compound; space group; method; theoretical energy band gap [eV]
Ta5Mo; P-3m1; HSE06; 0.00